LaAlO$_3$ (amorphous), reaction Al-O + NH3 → Al-NH2 + H-O of one molecule with one Al-O bond, at one 1.76 Å bond picked as typical, with the attacked Al bonded to 4 O, and the leaving O to 2 Al and 1 La at angles of 120° and 134° to the bond, in the product
functional: r²SCAN+rVV10
remark: a learned potential made the glass; other bonds change too; the attacked bond doesn't fully break
Bader charge of the attacked Al: 2.48 e
Bader charge of the leaving O: -1.48 e
Bader charge of the molecule's N: -1.58 e
Bader charge of the transferred H: 0.62 e

AlN (amorphous), reaction Al-N + H2S → Al-SH + H-N of one molecule with one Al-N bond, at one 1.84 Å bond picked for a low transition state, with the attacked Al bonded to 4 N, and the leaving N to 4 Al at angles of 87°, 119° and 125° to the bond, before the molecule comes
functional: r²SCAN+rVV10
remark: a learned potential made the glass
Bader charge of the attacked Al: 2.40 e
Bader charge of the leaving N: -2.40 e